Simulation summary

[HSE] Sc6O (space group P-31m, No. 162), [0001] axis strained uniaxially by -4.5%: N(E) within ~0.2 eV of EF = 1.052 states/eV per atom, ΔE vs. the undeformed cell = 18.05 meV/atom, stress along the uniaxial loading direction (positive for tension) = -5.813 GPa
[GGA-PBEsol] ordered K0.25Rb0.75F2 (space group Immm, No. 71) (remark: doubtful: the cell and its end members may not have kept one structure): E_mix (ref. RbF2 and KF2, both I4/mmm) = 3.158 meV/atom
[GGA-PBEsol] BiGaO3 (space group Cm, No. 8), (001)-plane biaxial strain: -1%: computed smallest direct gap = 2.671 eV
[GGA-PBEsol] In3Ga2P2Sb3 (space group C2) (remark: doubtful: the gap is so narrow that the bands may be crossed or inverted): computed band gap Eg = 0.11 eV
[PBEsol+SOC] BaCoS2O8 (space group C2/m, No. 12): maximum atom-resolved spin moment = 2.614 μB
[AM05] Ni3Si (space group Pm-3m), +2% uniaxial strain along [110], other dimensions held: N(E) within ~0.2 eV of EF = 0.572 states/eV per atom, mean magnitude of the group velocity on the Fermi surface = 1.477 10⁵ m/s
[GGA-PBEsol] NbRu3Si2 (space group P4/mmm, No. 123): N(E) within ~0.2 eV of EF = 0.535 states/eV per atom, Voigt–Reuss–Hill shear modulus = 100.5 GPa, aggregate Young's modulus Y (VRH) = 268.0 GPa, elastic constant C11 = 460.1 GPa, elastic constant C12 = 148.5 GPa, elastic constant C13 = 202.6 GPa
[HISS] ordered In0.5Al0.5P0.25As0.75 (space group R3m, No. 160), applied [1-100]–[11-20] shear of +3.38%: computed smallest direct gap = 1.857 eV, ΔE vs. the undeformed cell = 3.943 meV/atom, shear stress σs = 1.523 GPa